Computed values

crystal  symmetry  case  method  remark  result
CoSi2  Fm-3m  free-standing 1.23 nm thick (111) film, 12 atomic layers, both faces Si-terminated and cut 0.77 Å above the next Co layer, with 8.2 N atoms/nm² adsorbed in an ordered layer on the top face, 300 K, current along [10-1]  r2SCAN meta-GGA  not checked against measurements; the adsorbed layer is unstable against desorbing as molecules  Sharvin conductance per unit width 11.0 G₀/nm; ballistic conductance per unit cross-sectional area 0.697 ×10¹⁵ S/m²; ballistic conductance per unit area relative to bulk 0.872; electrical conductivity normalized to the bulk value for the same constant relaxation time 0.568; ballistic conductance normalized to the clean-film value in the same crystallographic direction 0.814
the gas-phase dissociative electron attachment e⁻ + nPrCOOH → CH3CH2CH2CO⁻ + OH  -  parent molecule: butyric acid  B2GP-PLYP-D3(BJ)//ωB97X-D3(BJ)  not checked against measurements  thermochemical onset at 0 K 4.25 eV
Pd1 Sc1 Si1  #62  geometry optimized at the r²SCAN level, axis convention b < a < c  LAK  -  ballistic conductance per unit area across the (111) plane 0.507 ×10¹⁵ S/m²
H-covered Si(001)-2×1  -  reaction GeCl2(g) + H* → GeHCl2* (insertion in a surface bond) at a surface Si atom, 2.36 nm² cell  transition-state theory on HSE06-D3(BJ)//r2SCAN+rVV10  not checked against measurements  lg(k/s⁻¹) for passage over the barrier from the adsorbed state at 800 °C 7.1; lg(k/s⁻¹) for passage over the barrier from the adsorbed state at 1000 °C 7.9
β-gallium sesquioxide  #12  Ga–Al complex (Ga_{i}–Al_{Ga}), charge +3, on the Ga site with 4 O at 1.84 to 1.87 Å, atom: O with 1 Al at 1.84 Å and 3 Ga at 1.85 to 2.16 Å, 1.7 Å from the defect  r2SCAN meta-GGA  -  ground-state Bader charge of O -1.42 e; Bader charge difference Δq of O (defective minus pristine crystal) -0.11 e
gaseous TaHCl  -  name: chlorohydridotantalum  r2SCAN-D4//ωB97X-D3(BJ)  the doublet is spin-contaminated, so the true gap may differ much; a ground state's spin is unsure  ΔE_elec (doublet − quartet) 0.16 eV
bare Cu(111)  -  tetrakis(dimethylamido)hafnium adsorbed on a full inhibitor layer of 1,3-dimethylimidazol-2-ylidene (bound by IMe → C5H7N2* + ½ H2; 3.4 per nm²), less one molecule per cell,, 1.48 nm² cell  rev-vdW-DF2//r2SCAN+rVV10  not checked against measurements  adsorption energy of the intact molecule, negative when bound -0.84 eV
amorphous SiO2 (densified)  -  one H2 molecule, deepest energy well in a single cell, centered 2.99 Å from the closest atom of the undisturbed matrix, with a closest contact of 2.69 Å between H and O  r2SCAN+rVV10  not checked against measurements; the glass is a bond-switching model  binding energy of the dissolved species in the host (free gas as zero, negative if bound) -0.15 eV; ZPE correction to E_sol 0.05 eV
a free-standing (111) film of 5 cation layers cut from monoclinic (P21/c) HfO2  -  with 1 HF taken up on each face per 49 Å² cell  r2SCAN+rVV10  not checked against measurements  surface stress component parallel to the 7.26 Å lattice vector (positive = tensile) 4.44 N/m; tension-positive surface stress at right angles to the cell's 7.26 Å side 1.37 N/m; absolute in-plane shear surface stress parallel to the 7.26 Å cell edge 0.89 N/m
reduced-density amorphous InGaZnO4 (ρ = 5.53 g cm⁻³)  -  Zn atom (bonded to 4 O; to 5 O without the defect; 2.38 Å from the defect) at an O vacancy holding one H (charge -1; as H on metal; the missing O was bonded to 1 In, 1 Ga and 2 Zn; nearest metals Zn at 1.9 Å, Ga at 1.9 Å, In at 2.3 Å, Zn at 2.4 Å and Ga at 3.5 Å)  r2SCAN meta-GGA  not checked against measurements; a learned potential made the glass; it may ionize in a larger cell; metals trap two of the electrons, and in HSE06 such forms are almost never as stable as charge +1; without the cell's charged background, about 0.2 eV higher per unit of positive charge; with the core hole its sign may differ  Zn 1s binding energy shift in the initial-state approximation, relative to the Zn mean in the pristine film -0.01 eV; Zn 1s binding energy shift in the initial-state approximation, relative to the same atom without the defect 0.23 eV
amorphous In-Ga-Zn oxide (In:Ga:Zn = 2:1:2)  -  Zn atom (with a share of the trapped electrons; neighbours O at 1.94, 2.00 and 2.04 Å; nearest metal Zn at 2.46 Å; 4.22 Å from the defect) at interstitial H (charge -1; as a hydroxyl; nearest metals Ga at 2.4 Å, Zn at 2.4 Å, Zn at 2.6 Å, Zn at 2.7 Å and Zn at 2.9 Å)  r2SCAN meta-GGA  a learned potential made the glass; metals trap two of the electrons, and in HSE06 such forms are almost never as stable as charge +1; includes a lasting rearrangement of the glass  defect-induced increase in the s-electron population of the atom's sphere 0.07
gas-phase electron-impact dissociative ionization SiHClBrI + e⁻ → I⁺ + SiHClBr + 2e⁻  -  -  CCSD(T)//ωB97X-D3(BJ)  not checked against measurements  thermochemical onset at 0 K 13.32 eV
P1 Ru1 Ta1  #62  geometry optimized at the r²SCAN level, axis convention b < a < c  HSE06 hybrid DFT  -  ballistic conductance per unit area across the (001) plane 0.126 ×10¹⁵ S/m²; ballistic conductance per unit area across the (100) plane 0.179 ×10¹⁵ S/m²; ballistic conductance per unit area across the (010) plane 0.193 ×10¹⁵ S/m²; ballistic conductance per unit area across the (110) plane 0.192 ×10¹⁵ S/m²; ballistic conductance per unit area across the (101) plane 0.165 ×10¹⁵ S/m²; ballistic conductance per unit area across the (011) plane 0.183 ×10¹⁵ S/m²
TaF4 + CF3⁺ product channel in the gas-phase dissociation of Ta(CF3)F4⁺  -  -  ωB97M-V//ωB97X-D3(BJ)  not checked against measurements  reaction energy for dissociation at 0 K 1.81 eV
the reaction H2O* → OH* + H* on Mo(110) precovered with 15.2 O per nm²  -  1.12 nm² cell  r2SCAN+rVV10//rev-vdW-DF2  the same calculation in rev-vdW-DF2 missed its lab check on clean surfaces' barriers; the surface itself rearranges; the barrier may be too high, as the path starts above the reactants' lowest state; the layer rearranges into a higher form than its reference, and a lower one may exist  barrier height from the adsorbed reactant to the transition state 4.42 eV; reverse activation energy relative to the separately adsorbed products 3.41 eV
gas-phase dissociative ionization e⁻ + Ir(acac) → Ir + acac⁺ (rearranged) + 2 e⁻  -  acac: acetylacetonato  PBE0-D3(BJ)//ωB97X-D3(BJ)  not checked against measurements; includes a large, rough spin-orbit shift  thermochemical onset at 0 K 11.51 eV
reaction GeOCl2(g) + e⁻ → GeCl2⁺(g) + O(g) + 2e⁻  -  -  B2GP-PLYP-D3(BJ)//ωB97X-D3(BJ)  not checked against measurements  thermochemical onset at 0 K 13.43 eV
zinc-blende Si0.5Ge0.5  -  vacancy–vacancy complex (Vac_{Si}–Vac_{Ge}), an ordered alloy, charge +1, spin 1/2, about Cs symmetry, nucleus: Si with 4 Ge at 2.39 to 2.42 Å, 3.94 Å from the atom with the most spin, mean of 2 alike  PBEsol on HSE06 geometries  the isotropic part lacks core polarization  isotropic hyperfine interaction with the ²⁹Si nucleus -14.9 MHz; ²⁹Si dipolar hyperfine coupling T (A∥ = a_iso + 2T) -2.20 MHz
nitrided SiO2 on Si0.75Ge0.25(110) strained to Si  -  O atom (bonded to 2 Si at 1.64 to 1.65 Å with an angle of 127°; 6.1 Å into the amorphous SiO2 from the interface) in a stack  r2SCAN ΔSCF on HSE06 geometries  atoms' shifts narrowly missed their lab check; one small model of the interface  O 1s binding energy shift relative to the average inside the amorphous SiO2 0.04 eV
non-crystalline In–Ga–Zn oxide with [In]:[Ga]:[Zn] = 5:1:6  -  O atom (bonded to 4 Zn; 3.38 Å from the defect) at interstitial H (charge -1; as a hydroxyl; nearest metals Zn at 2.4 Å, Ga at 2.5 Å, Zn at 2.6 Å, In at 2.8 Å and In at 3.0 Å)  HSE06 on r2SCAN geometries  such values missed their lab check; a learned potential made the glass; it may ionize in a larger cell; metals trap two of the electrons, and in HSE06 such forms are almost never as stable as charge +1  ¹⁷O quadrupole coupling C_Q (eQV_zz/h) -1.81 MHz
Ru(0001) surface covered by disordered RuO2 with 3.8 OH/nm² (Ru native-oxide model)  -  reaction O-[C3H9Si]* + Hf(NMe2)4 → O-Hf(NMe2)3* + [C3H9Si]NMe2 (Hf(NMe2)4 = tetrakis(dimethylamido)hafnium) at a full inhibitor layer of (dimethylamino)trimethylsilane (bound by SiMe3(NMe2) + H* → SiC3H9* + C2H7N; 2.5 per nm²), less one molecule per cell,, 1.57 nm² supercell  optB88-vdW//r2SCAN+rVV10  not checked against measurements; from a constrained structure, not a true saddle; its electronic state is in doubt; one patch of a glass that a learned potential made; other bonds change too; the top may be a constrained point on the way into the layer  transition-state level, with the zero of energy at the separated reactants 1.32 eV
Pd(111) slab with a single Ga-for-Pd substitution at 2.3 Å depth  -  -  rev-vdW-DF2  this method missed its lab check on pure metals  energy change on replacing one palladium atom with gallium drawn from gaseous GaH3 less 3/2 H2, the removed atom going to solid palladium -3.67 eV; segregation energy ΔE_seg referenced to a like site 4.5 Å beneath the surface (negative values favour this site) -0.10 eV
gaseous WFCl⁻  -  quartet, anion of: chlorofluorotungsten  ωB97X-D3(BJ)  a ground state's spin is unsure  interatomic distance d(W-F) 1.933 Å; interatomic distance d(W-Cl) 2.350 Å; θ_Cl-W-F 180 deg
cubic diindium trioxide  -  N substitutional on O, defect charge +3, 2S = 2, N in a relaxed off-centre position, n_def = 1×10²⁰ cm⁻³, phonon-carrier scattering not included  HSE06 (partly with r2SCAN force constants) + T-matrix and Boltzmann transport  the same calculation in r2SCAN missed its lab check on dopants that give free carriers; leaves out scattering by the defect's spin or reorientation; rough, as an atom is too loosely held to be harmonic  κ_L (300 K, defect mass perturbation only) 12.8 W/m-K